Computed values

Q: What does r2SCAN+rVV10 on rev-vdW-DF2 geometries give for an ordered monolayer of the amine C18H39N (R-NH2 → RNH2*, R = octadecyl) on bare β-Mo2N(001) (surface density 5.54 molecules per nm², 1 in each cell) (remark: not checked against measurements; r2SCAN+rVV10's magnetism here may be an artefact)?
A: The work function of the surface without the monolayer is 3.81 eV.

Task: estimate the LAK on r2SCAN geometries result for an O atom (bonded to 3 Ga; 3.57 Å from the defect) at interstitial H (charge +1; as a hydroxyl; nearest metals Ga at 2.3 Å, Ga at 2.4 Å, Ga at 2.7 Å, Ga at 2.7 Å and Ga at 3.0 Å) in Ga2O3 (amorphous) (remark: such values missed their lab check; a learned potential made the glass).
Answer: ¹⁷O C_Q 4.82 MHz

Task: estimate the LAK on r2SCAN geometries result for an O atom (bonded to 2 In and 2 Zn at 1.94 to 2.45 Å) in amorphous indium gallium zinc oxide with an atomic ratio of In:Ga:Zn = 3:1:1 (melt-quench model no. 6, without defects) (remark: such values missed their lab check; a learned potential made the glass; the sign means little, as η is near 1).
Answer: ¹⁷O C_Q -3.48 MHz

Q: What does harmonic transition-state theory on optB88-vdW//rev-vdW-DF2 give for the reaction cyclo[C(CH3)(SiCl3)CHCHCHCH]* → (MeCp)* + SiCl3* on Sc/Si-terminated ScSi(010) (axes c < a < b) (remark: the same calculation in rev-vdW-DF2 missed its lab check on barriers; the path may rise further; the barrier may be far too high, as the path may not begin at the reactant's lowest pose; only an estimate, as no saddle converged)?
A: The log10(kf/s⁻¹) at 200 °C is 10.4, the log10(kf/s⁻¹) at 300 °C is 10.9, the log10(kf/s⁻¹) at 400 °C is 11.2, the log10 of the reverse reaction rate per site in s⁻¹ at unit coverages and 300 °C is -16.7 and the log₁₀ of the surface reaction probability per collision from the gas phase at 300 °C is 0.0.